First-principles data

titanium monosilicide [Pnma, no. 62], vacancy-assisted Li migration, Si-site substitution plus Si vacancy, b < c < a cell convention
functional: optB86b-vdW on r2SCAN geometries
remark: not checked against measurements
vacancy–solute binding energy, positive for attraction: -0.03 eV

Al₃Ru₂ [I4/mmm, no. 139], vacancy-assisted Na migration, substitutional on the Ru site, paired with V_Ru
functional: PBEsol on r2SCAN geometries
remark: not checked against measurements
vacancy–solute binding energy, positive for attraction: 0.79 eV

zirconium boride [P6/mmm, no. 191], vacancy-assisted Sb migration, substitutional on the Zr site, paired with V_Zr
functional: PBEsol on r2SCAN geometries
remark: not checked against measurements; may not be converged with the cell's size
vacancy–solute binding energy, positive for attraction: 0.64 eV

AlOs [Pm3̄m, no. 221], vacancy-assisted Ni migration, substitutional on the Al site, paired with V_Al
functional: r2SCAN meta-GGA
remark: not checked against measurements; in the lowest pair an atom of Os has filled the Al vacancy and left its own site empty
vacancy–solute binding energy, positive for attraction: 0.11 eV